Relaxed structures from a DFT study of a Si dangling bond (backed by three Si, a centre of the Pb family) near the interface of SiO2 on Si(001)

They can include metastable forms and reference structures, such as a clean host or a free molecule. Learned potentials proposed many of the starting structures, and made any amorphous part.

A reaction's end (H7O86Si166, net moment 1 μB), relaxed in r2SCAN:
259
Lattice="12.1738 0 0 0 12.1738 0 -0.3008 0.1299 29.8115" pbc="T T T"
O 0.976 8.33 -0.001
O 5.98 6.068 0.103
Si 9.366 11.251 0.107
O 3.818 1.39 0.209
Si 2.47 8.954 0.404
Si 2.267 0.926 0.537
O 10.425 10.091 0.474
Si 4.491 5.551 0.641
Si 11.737 7.679 0.63
Si 7.122 10.565 0.626
Si 5.296 1.923 0.697
Si 11.915 3.909 0.73
Si 7.468 6.615 0.672
Si 9.568 3.284 0.892
O 9.884 0.306 1.009
Si 2.329 10.984 1.68
Si 3.526 7.342 1.822
Si 6.121 0.079 1.921
Si 1.122 2.434 1.948
Si 7.211 8.588 1.93
Si 10.915 9.434 1.92
Si 8.421 4.964 2.035
Si 12.11 5.869 1.98
Si 4.828 3.735 2.072
Si 9.668 1.394 2.217
Si 4.18 11.56 3.145
Si 5.333 8.009 3.24
Si 0.521 10.418 3.162
Si 2.925 3.139 3.315
Si 1.772 6.641 3.257
Si 9.047 9.092 3.328
Si 7.811 0.687 3.432
Si 11.588 1.781 3.447
Si 6.651 4.282 3.411
Si 10.256 5.554 3.385
Si 1.13 8.549 4.541
Si 3.551 1.219 4.562
Si 5.998 6.178 4.641
Si 4.757 9.803 4.628
Si 10.882 3.678 4.692
Si 2.37 4.917 4.721
Si 8.448 10.96 4.668
Si -0.043 12.109 4.722
Si 7.21 2.479 4.788
Si 9.658 7.342 4.758
Si 1.785 0.607 6.018
Si 5.337 1.832 6.021
Si 0.526 4.304 6.046
Si 4.207 5.527 6.038
Si 11.528 7.97 6.018
Si 2.935 9.155 5.971
Si 6.6 10.367 6.01
Si 10.266 11.555 6.046
Si 9.07 3.07 6.078
Si 7.806 6.734 6.058
Si 9.674 1.226 7.398
Si 1.147 2.453 7.369
Si 4.78 3.674 7.381
Si 8.432 4.9 7.412
Si -0.069 6.133 7.39
Si 3.571 7.352 7.377
Si 7.208 8.558 7.408
Si 10.884 9.754 7.418
Si 2.362 10.964 7.381
Si 5.989 12.192 7.38
Si 7.826 0.636 8.734
Si 11.498 1.853 8.744
Si 2.96 3.075 8.741
Si 10.274 5.519 8.747
Si 1.758 6.723 8.747
Si 4.175 11.57 8.749
Si 6.603 4.269 8.758
Si 5.392 7.936 8.767
Si 9.045 9.143 8.771
Si 0.535 10.39 8.759
Si -0.071 0.049 10.119
Si 3.565 1.243 10.094
Si 7.234 2.455 10.115
Si 10.899 3.689 10.106
Si 2.375 4.896 10.113
Si 5.988 6.09 10.132
Si 9.637 7.301 10.132
Si 1.128 8.544 10.094
Si 4.787 9.761 10.118
Si 8.438 10.995 10.101
Si 2.953 9.129 11.448
Si 1.75 0.655 11.485
Si 5.394 1.841 11.45
Si 9.063 3.1 11.466
Si 0.569 4.273 11.472
Si 4.173 5.49 11.522
Si 7.816 6.675 11.506
Si 11.479 7.922 11.453
Si 6.612 10.394 11.462
Si 10.262 11.622 11.458
Si 9.682 1.296 12.822
Si -0.038 6.098 12.807
Si 7.19 8.545 12.786
Si 10.835 9.76 12.768
Si 2.338 10.954 12.773
Si 5.996 12.218 12.833
Si 1.19 2.481 12.893
Si 4.81 3.634 12.855
Si 8.443 4.861 12.92
Si 3.536 7.337 12.863
Si 8.991 9.192 14.118
Si 0.504 10.313 14.09
Si 4.145 11.539 14.142
Si 7.832 0.744 14.163
Si 11.498 1.901 14.212
Si 10.353 5.508 14.186
Si 5.381 7.971 14.172
Si 3.055 3.001 14.29
Si 6.581 4.22 14.289
Si 1.733 6.686 14.251
Si 9.717 7.397 15.438
Si 8.373 11.061 15.435
Si -0.099 12.146 15.41
Si 5.982 6.155 15.512
Si 3.593 1.092 15.634
Si 10.925 3.712 15.639
Si 2.501 4.875 15.61
Si 1.057 8.534 15.565
Si 4.779 9.767 15.565
Si 7.156 2.387 15.755
Si 7.95 6.587 16.674
Si 10.284 11.437 16.719
Si 1.77 0.092 16.803
Si 2.833 9.34 16.836
Si 6.451 10.917 16.784
Si 8.897 3.547 16.897
Si 0.68 4.311 16.939
Si 11.252 8.46 16.883
Si 5.546 1.037 17
Si 4.267 5.647 16.983
O 8.302 5.058 17.147
O 10.738 9.956 17.256
O 2.325 10.815 17.319
O 0.426 5.766 17.629
H 10.039 0.152 17.887
O 7.866 7.616 17.939
O 1.236 0.735 18.2
O 1.019 3.313 18.186
O 3.053 8.446 18.211
O 6.911 10.157 18.181
O 9.247 3.095 18.435
O 11.348 7.84 18.391
Si 4.138 7.317 18.674
Si 11.716 6.347 18.848
Si 7.039 8.675 18.829
Si 1.572 2.061 19.043
O 10.378 5.467 18.988
O 5.542 8.08 18.953
Si 4.615 1.325 19.197
O 3.188 2.139 19.208
Si 9.685 4.145 19.601
O 4.356 12.002 19.813
O 5.606 2.143 20.191
O 0.41 6.354 20.191
O 3.73 6.746 20.162
O 7.82 8.814 20.235
O 8.415 4.632 20.445
O 0.783 1.933 20.452
O 10.79 3.423 20.497
H 1.981 4.527 20.475
H 2.136 11.022 20.573
H 2.552 4.091 20.655
O 6.088 5.74 20.788
O 10.581 0.88 21.141
O 7.991 1.475 21.068
H 2.409 7.976 21.118
O 8.725 11.15 21.119
Si 3.462 11.398 21.053
Si 11.544 2.191 21.189
Si 4.735 6.384 21.405
Si 6.544 2.038 21.505
Si 7.277 4.931 21.525
Si 8.114 9.716 21.547
Si 9.101 0.449 21.646
Si 0.526 6.969 21.678
O 4.187 10.108 21.708
O 1.715 8.053 21.783
O 6.722 3.527 22.115
O 11.306 7.684 22.053
O 3.34 0.378 22.188
O 5.108 7.729 22.204
O 6.715 9.88 22.327
O 4.057 5.281 22.364
O 9.174 9.049 22.549
O 5.858 1.084 22.632
Si 5.24 9.288 22.605
O 11.785 2.649 22.724
O 0.754 5.7 22.657
O 7.783 5.843 22.765
Si 4.331 1.153 23.199
O 3.902 2.706 23.159
O 9.975 4.574 23.203
Si 10.382 8.251 23.236
O 9.013 0.539 23.263
Si 3.89 4.247 23.596
Si 11.005 3.51 23.853
Si 8.959 5.652 23.862
O 9.744 7.039 24.11
Si 1.071 5.315 24.184
O 11.285 9.156 24.237
O 4.985 9.439 24.205
O 2.459 4.52 24.282
O 11.287 0.233 24.461
Si 9.838 0.935 24.587
O 4.236 0.463 24.669
O 10.094 2.521 24.747
O -0.087 4.318 24.741
O 5.045 4.497 24.71
O 1.134 6.669 25.046
O 1.69 11.996 24.959
O 4.813 7.049 25.128
O 8.382 5.113 25.264
Si 5.437 8.504 25.454
O 7.064 8.49 25.605
Si 0.214 12.163 25.605
Si 11.178 9.385 25.846
Si 3.083 12.28 25.751
O 9.05 0.446 25.888
Si 4.946 5.623 25.872
O 9.584 9.433 26.105
O -0.247 10.76 26.309
Si 1.114 7.381 26.492
O 2.259 8.526 26.507
O 0.31 1.327 26.559
Si 8.069 9.265 26.623
O 2.907 1.397 26.724
Si 7.749 5.076 26.743
O 11.861 8.144 26.651
O 3.318 11.006 26.714
O 3.669 5.273 26.776
O 6.281 5.75 26.763
O 7.446 10.75 26.817
O 4.819 8.967 26.883
O 7.459 3.553 27.182
Si 8.27 12.095 27.179
Si 3.326 9.483 27.253
Si 1.556 1.933 27.451
O 1.749 3.554 27.61
O 1.377 6.214 27.607
O 7.263 1.035 27.756
Si 2.471 5.012 27.819
O 8.738 5.876 27.754
O 8.166 8.471 28.026
Si 7.284 2.516 28.401
O 9.322 11.73 28.353
Si 8.741 7.15 28.79
O 3.023 9.396 28.843
O 1.272 1.214 28.879
H -0.159 4.276 29.132
O 5.892 2.616 29.24
H 6.033 10.479 29.195
O 8.562 2.793 29.345
O 3.157 5.149 29.282
O 10.272 7.423 29.32

A reaction's end (H7O86Si166, net moment 1 μB), relaxed in r2SCAN:
259
Lattice="12.1738 0 0 0 12.1738 0 -0.3008 0.1299 29.8115" pbc="T T T"
O 0.976 8.327 0.001
O 5.98 6.067 0.1
Si 9.368 11.249 0.106
O 3.817 1.387 0.209
Si 2.469 8.953 0.407
Si 2.266 0.923 0.536
O 10.425 10.086 0.472
Si 4.491 5.55 0.639
Si 11.739 7.675 0.632
Si 7.122 10.565 0.623
Si 5.296 1.92 0.695
Si 11.915 3.908 0.728
Si 7.468 6.614 0.668
Si 9.567 3.281 0.889
O 9.887 0.301 1.011
Si 2.328 10.983 1.682
Si 3.526 7.339 1.823
Si 6.12 0.077 1.92
Si 1.121 2.433 1.946
Si 7.21 8.587 1.927
Si 10.914 9.431 1.918
Si 8.42 4.963 2.031
Si 12.11 5.866 1.981
Si 4.828 3.733 2.069
Si 9.668 1.392 2.216
Si 4.18 11.558 3.145
Si 5.333 8.008 3.238
Si 0.519 10.416 3.161
Si 2.924 3.138 3.312
Si 1.772 6.638 3.257
Si 9.046 9.091 3.326
Si 7.809 0.687 3.43
Si 11.587 1.781 3.446
Si 6.65 4.282 3.408
Si 10.254 5.553 3.382
Si 1.128 8.547 4.539
Si 3.549 1.218 4.56
Si 5.997 6.176 4.64
Si 4.756 9.801 4.627
Si 10.881 3.677 4.689
Si 2.369 4.914 4.72
Si 8.445 10.959 4.665
Si -0.046 12.107 4.72
Si 7.209 2.479 4.786
Si 9.656 7.341 4.755
Si 1.782 0.606 6.015
Si 5.335 1.832 6.018
Si 0.524 4.303 6.044
Si 4.205 5.526 6.037
Si 11.525 7.968 6.016
Si 2.932 9.153 5.969
Si 6.599 10.366 6.009
Si 10.263 11.554 6.043
Si 9.069 3.071 6.074
Si 7.805 6.733 6.056
Si 9.672 1.227 7.393
Si 1.143 2.451 7.366
Si 4.777 3.673 7.38
Si 8.431 4.9 7.41
Si -0.072 6.132 7.388
Si 3.567 7.35 7.375
Si 7.207 8.555 7.408
Si 10.879 9.752 7.415
Si 2.357 10.962 7.378
Si 5.987 12.192 7.375
Si 7.825 0.636 8.727
Si 11.495 1.853 8.743
Si 2.956 3.074 8.738
Si 10.271 5.517 8.746
Si 1.753 6.721 8.745
Si 4.172 11.57 8.743
Si 6.601 4.267 8.754
Si 5.388 7.935 8.764
Si 9.044 9.139 8.771
Si 0.528 10.39 8.755
Si -0.076 0.048 10.117
Si 3.56 1.241 10.09
Si 7.234 2.453 10.109
Si 10.894 3.688 10.106
Si 2.368 4.894 10.111
Si 5.983 6.087 10.127
Si 9.639 7.298 10.136
Si 1.12 8.544 10.089
Si 4.783 9.763 10.111
Si 8.435 10.996 10.094
Si 5.393 1.839 11.441
Si 2.944 9.135 11.436
Si 1.745 0.654 11.482
Si 9.058 3.099 11.467
Si 0.564 4.269 11.475
Si 4.168 5.487 11.517
Si 7.81 6.672 11.503
Si 11.481 7.916 11.462
Si 6.608 10.398 11.453
Si 10.256 11.62 11.455
Si 9.677 1.292 12.821
Si 4.805 3.627 12.845
Si -0.032 6.091 12.821
Si 3.529 7.345 12.841
Si 7.19 8.549 12.772
Si 10.83 9.758 12.768
Si 2.332 10.954 12.77
Si 5.991 12.219 12.828
Si 1.182 2.474 12.894
Si 8.43 4.862 12.92
Si 5.37 7.982 14.148
Si 8.983 9.191 14.118
Si 0.498 10.314 14.091
Si 4.139 11.543 14.138
Si 7.824 0.746 14.159
Si 11.491 1.893 14.217
Si 10.34 5.505 14.187
Si 3.056 2.988 14.284
Si 6.556 4.228 14.295
Si 1.755 6.68 14.257
Si 9.691 7.389 15.439
Si 8.367 11.062 15.43
Si -0.103 12.14 15.426
Si 5.954 6.182 15.467
Si 3.583 1.084 15.641
Si 10.908 3.708 15.633
Si 2.539 4.865 15.596
Si 1.048 8.527 15.553
Si 4.778 9.77 15.55
Si 7.14 2.385 15.752
Si 7.905 6.58 16.675
Si 10.275 11.421 16.726
Si 1.769 0.072 16.823
Si 2.836 9.322 16.814
Si 6.447 10.919 16.779
Si 8.878 3.546 16.893
Si 0.686 4.292 16.904
Si 11.243 8.442 16.884
Si 5.537 1.034 17.005
O 8.267 5.053 17.137
O 10.726 9.937 17.258
O 2.33 10.79 17.32
Si 4.039 5.31 17.449
H 5.218 4.397 17.563
O 0.44 5.74 17.613
H 10.029 0.13 17.897
O 7.857 7.612 17.939
O 0.998 3.263 18.135
O 1.254 0.695 18.239
O 3.078 8.39 18.152
O 6.926 10.164 18.173
O 9.225 3.097 18.433
O 11.373 7.819 18.386
H 3.128 4.688 18.475
Si 4.164 7.313 18.716
Si 11.732 6.319 18.836
Si 7.05 8.687 18.83
Si 1.568 2.053 19.04
O 10.381 5.455 18.958
O 5.551 8.109 18.966
Si 4.607 1.328 19.208
O 3.18 2.144 19.233
Si 9.667 4.154 19.592
O 4.355 12.001 19.819
O 5.61 2.141 20.193
O 0.417 6.304 20.185
O 3.727 6.845 20.238
O 7.837 8.827 20.23
O 8.396 4.666 20.422
O 0.782 1.991 20.453
O 10.753 3.433 20.51
H 2.154 10.995 20.597
O 6.061 5.748 20.806
O 10.592 0.889 21.138
O 8 1.485 21.066
H 2.421 7.936 21.141
O 8.732 11.161 21.119
Si 3.479 11.386 21.067
Si 11.536 2.214 21.191
Si 6.551 2.042 21.505
Si 7.268 4.943 21.52
Si 4.727 6.403 21.453
Si 8.135 9.721 21.547
Si 9.111 0.458 21.644
Si 0.533 6.932 21.667
O 4.222 10.101 21.716
O 1.69 8.05 21.761
O 6.728 3.533 22.109
O 11.306 7.625 22.058
O 3.357 0.365 22.201
O 5.138 7.72 22.281
O 6.744 9.872 22.346
O 4.015 5.278 22.364
O 9.21 9.053 22.529
O 5.872 1.087 22.635
O 0.791 5.669 22.647
Si 5.267 9.292 22.633
O 11.78 2.663 22.726
O 7.779 5.851 22.761
Si 4.345 1.149 23.206
O 3.913 2.701 23.167
O 9.969 4.582 23.206
Si 10.395 8.235 23.229
O 9.023 0.55 23.26
Si 3.883 4.242 23.601
Si 11 3.521 23.857
Si 8.95 5.658 23.862
O 9.73 7.046 24.117
Si 1.081 5.306 24.186
O 11.304 9.14 24.226
O 5.004 9.464 24.231
O 2.458 4.493 24.306
O 11.297 0.241 24.454
Si 9.847 0.94 24.586
O 4.252 0.463 24.678
O -0.094 4.331 24.746
O 5.049 4.516 24.699
O 10.096 2.527 24.753
O 1.149 6.669 25.034
O 1.702 12.001 24.953
O 4.806 7.064 25.145
O 8.373 5.112 25.261
Si 5.445 8.513 25.472
O 7.072 8.482 25.615
Si 0.224 12.164 25.597
Si 11.19 9.38 25.834
Si 3.092 12.28 25.753
O 9.063 0.444 25.886
Si 4.946 5.63 25.872
O 9.597 9.43 26.093
O -0.236 10.756 26.294
Si 1.126 7.378 26.484
O 2.273 8.52 26.508
O 0.317 1.323 26.557
O 11.874 8.141 26.643
Si 8.084 9.264 26.621
O 2.913 1.395 26.728
Si 7.747 5.077 26.742
O 3.318 11.005 26.717
O 3.674 5.263 26.776
O 6.28 5.753 26.765
O 7.459 10.749 26.811
O 4.831 8.976 26.902
O 7.457 3.555 27.183
Si 8.279 12.095 27.176
Si 3.331 9.484 27.259
Si 1.56 1.929 27.452
O 1.751 3.55 27.613
O 1.381 6.209 27.598
O 7.268 1.034 27.748
Si 2.474 5.008 27.816
O 8.739 5.877 27.751
O 8.185 8.477 28.028
Si 7.285 2.513 28.398
O 9.326 11.732 28.354
Si 8.746 7.149 28.788
O 3.021 9.398 28.847
O 1.272 1.209 28.878
H -0.159 4.276 29.13
O 5.893 2.609 29.238
H 6.034 10.479 29.192
O 8.563 2.789 29.343
O 3.156 5.15 29.281
O 10.276 7.415 29.321

A reaction's end (H7O86Si166, net moment 1 μB), relaxed in HSE06:
259
Lattice="12.1738 0 0 0 12.1738 0 -0.3008 0.1299 29.8115" pbc="T T T"
O 0.972 8.33 0.034
O 5.985 6.082 0.132
Si 9.374 11.263 0.135
O 3.823 1.378 0.253
Si 2.466 8.953 0.422
O 10.436 10.115 0.514
Si 2.272 0.924 0.572
Si 4.495 5.56 0.648
Si 5.302 1.916 0.722
Si 7.471 6.626 0.698
Si 11.73 7.686 0.656
Si 7.133 10.572 0.657
Si 11.914 3.913 0.767
Si 9.568 3.297 0.928
O 9.873 0.329 1.025
Si 2.332 10.982 1.705
Si 3.526 7.343 1.838
Si 10.918 9.439 1.948
Si 6.124 0.079 1.951
Si 1.124 2.437 1.975
Si 12.107 5.877 2.006
Si 7.213 8.596 1.957
Si 4.829 3.741 2.078
Si 8.421 4.978 2.063
Si 9.666 1.404 2.241
Si 0.527 10.418 3.186
Si 4.182 11.561 3.164
Si 2.929 3.147 3.329
Si 1.774 6.646 3.274
Si 5.331 8.014 3.255
Si 6.647 4.289 3.425
Si 10.256 5.563 3.408
Si 9.048 9.097 3.351
Si 7.812 0.692 3.456
Si 11.589 1.784 3.466
Si 3.553 1.225 4.571
Si 1.135 8.552 4.558
Si 4.758 9.807 4.643
Si 10.883 3.683 4.703
Si 2.372 4.923 4.734
Si 5.997 6.184 4.652
Si 8.449 10.965 4.686
Si -0.042 12.112 4.738
Si 7.209 2.488 4.802
Si 9.659 7.349 4.779
Si 1.787 0.615 6.025
Si 5.335 1.839 6.029
Si 4.208 5.535 6.048
Si 11.531 7.977 6.03
Si 2.936 9.16 5.984
Si 6.599 10.373 6.021
Si 9.07 3.079 6.085
Si 0.527 4.311 6.053
Si 7.804 6.741 6.068
Si 10.267 11.56 6.058
Si 9.674 1.236 7.401
Si 1.148 2.46 7.371
Si 4.78 3.681 7.386
Si 8.432 4.908 7.417
Si -0.068 6.139 7.395
Si 3.572 7.358 7.385
Si 7.207 8.565 7.414
Si 10.884 9.76 7.426
Si 2.362 10.972 7.385
Si 5.99 12.2 7.383
Si 7.827 0.646 8.732
Si 11.498 1.864 8.742
Si 2.96 3.083 8.741
Si 10.274 5.527 8.748
Si 1.757 6.73 8.749
Si 4.175 11.579 8.748
Si 6.603 4.276 8.758
Si 5.392 7.944 8.771
Si 9.044 9.15 8.771
Si 0.535 10.401 8.76
Si -0.071 0.062 10.113
Si 3.565 1.25 10.09
Si 7.234 2.464 10.112
Si 10.899 3.698 10.102
Si 2.375 4.903 10.108
Si 5.989 6.096 10.13
Si 9.635 7.31 10.128
Si 1.127 8.553 10.089
Si 4.787 9.772 10.114
Si 8.44 11.006 10.094
Si 5.393 1.85 11.443
Si 11.475 7.935 11.442
Si 2.951 9.14 11.438
Si 6.613 10.409 11.449
Si 10.263 11.636 11.448
Si 1.749 0.665 11.477
Si 9.062 3.11 11.46
Si 0.569 4.281 11.464
Si 4.171 5.499 11.514
Si 7.816 6.681 11.502
Si 9.68 1.305 12.812
Si 4.807 3.643 12.842
Si -0.044 6.11 12.787
Si 3.533 7.348 12.847
Si 7.191 8.561 12.764
Si 10.839 9.776 12.753
Si 2.335 10.964 12.761
Si 5.999 12.228 12.822
Si 1.19 2.489 12.882
Si 8.443 4.867 12.914
Si 5.382 7.988 14.142
Si 8.992 9.213 14.091
Si 0.506 10.322 14.082
Si 4.144 11.552 14.121
Si 7.83 0.757 14.153
Si 11.499 1.905 14.195
Si 10.356 5.514 14.173
Si 1.723 6.703 14.224
Si 3.054 3.013 14.276
Si 6.576 4.222 14.275
Si 9.721 7.419 15.4
Si 8.373 11.071 15.418
Si -0.101 12.155 15.399
Si 5.984 6.172 15.471
Si 4.772 9.779 15.536
Si 3.594 1.101 15.613
Si 10.93 3.711 15.621
Si 2.48 4.895 15.574
Si 1.059 8.542 15.553
Si 7.147 2.392 15.747
Si 7.955 6.609 16.624
Si 10.284 11.436 16.703
Si 1.774 0.109 16.784
Si 2.835 9.357 16.821
Si 6.442 10.925 16.752
Si 8.897 3.564 16.868
Si 0.681 4.321 16.925
Si 4.236 5.717 16.909
Si 11.25 8.461 16.863
Si 5.534 1.033 16.993
O 8.343 5.089 17.076
O 10.742 9.958 17.231
O 2.32 10.83 17.291
O 0.394 5.769 17.607
H 10.04 0.144 17.875
O 7.859 7.634 17.888
O 6.886 10.158 18.147
O 1.264 0.768 18.181
O 1.061 3.345 18.176
H 5.899 4.205 18.209
O 3.07 8.479 18.202
O 9.215 3.126 18.414
O 11.331 7.837 18.369
Si 4.141 7.333 18.644
H 6.34 3.821 18.675
Si 11.703 6.35 18.837
Si 7.039 8.681 18.792
O 5.553 8.067 18.94
Si 1.591 2.087 19.034
O 10.37 5.471 19.005
Si 4.595 1.3 19.209
O 3.202 2.173 19.23
Si 9.668 4.149 19.595
O 4.275 11.983 19.802
O 3.735 6.715 20.112
O 5.617 2.043 20.22
O 0.411 6.355 20.168
O 7.839 8.829 20.183
O 0.786 1.97 20.434
O 10.758 3.391 20.473
O 8.408 4.63 20.455
H 2.098 11 20.657
O 6.091 5.74 20.811
O 10.595 0.86 21.143
O 8.007 1.458 21.11
H 2.399 7.987 21.078
O 8.721 11.139 21.14
Si 3.443 11.379 21.081
Si 11.539 2.186 21.172
Si 4.708 6.354 21.378
Si 6.551 2 21.534
Si 7.27 4.915 21.537
Si 8.117 9.69 21.522
Si 9.121 0.428 21.667
Si 0.537 6.963 21.654
O 1.709 8.064 21.741
O 4.197 10.093 21.704
O 6.706 3.506 22.097
O 11.321 7.663 22.057
O 3.368 0.351 22.224
O 5.037 7.693 22.206
O 4.008 5.224 22.29
O 6.714 9.801 22.299
O 9.182 9.013 22.507
O 0.791 5.699 22.628
Si 5.23 9.247 22.596
O 5.876 1.072 22.684
O 11.779 2.65 22.702
O 7.772 5.802 22.793
Si 4.345 1.135 23.235
O 3.906 2.681 23.183
O 9.976 4.565 23.206
Si 10.381 8.232 23.222
O 9.05 0.516 23.282
Si 3.884 4.234 23.564
Si 11.014 3.506 23.841
Si 8.962 5.634 23.873
O 9.734 7.028 24.095
Si 1.087 5.315 24.158
O 11.262 9.149 24.229
O 5 9.417 24.197
O 2.467 4.514 24.266
O 11.313 0.239 24.485
Si 9.863 0.931 24.605
O 4.244 0.458 24.707
O 10.117 2.518 24.745
O -0.072 4.322 24.711
O 5.05 4.53 24.652
O 1.154 6.666 25.023
O 1.703 11.993 24.987
O 4.803 7.056 25.162
O 8.419 5.101 25.289
Si 5.437 8.508 25.469
O 7.06 8.502 25.634
Si 0.228 12.149 25.632
Si 11.178 9.367 25.84
Si 3.089 12.278 25.784
O 9.078 0.454 25.91
Si 4.951 5.609 25.854
O 9.592 9.409 26.123
O -0.243 10.736 26.305
Si 1.131 7.369 26.472
O 2.265 8.521 26.513
O 0.323 1.299 26.601
O 11.876 8.123 26.626
Si 8.077 9.267 26.643
O 6.289 5.727 26.735
O 3.306 11.006 26.75
O 2.914 1.391 26.758
Si 7.761 5.071 26.756
O 3.692 5.211 26.763
O 7.475 10.76 26.832
O 4.815 8.986 26.888
O 7.469 3.555 27.212
Si 8.297 12.102 27.2
Si 3.32 9.48 27.269
Si 1.564 1.922 27.484
O 1.756 3.543 27.639
O 1.405 6.197 27.575
O 7.294 1.043 27.776
Si 2.493 4.997 27.812
O 8.725 5.886 27.775
O 8.167 8.476 28.046
Si 7.296 2.518 28.429
O 9.334 11.731 28.381
Si 8.739 7.158 28.81
O 1.283 1.215 28.915
O 3.013 9.382 28.857
H -0.164 4.276 29.169
H 6.043 10.487 29.228
O 5.902 2.593 29.264
O 3.178 5.172 29.272
O 10.265 7.429 29.348
O 8.561 2.817 29.38
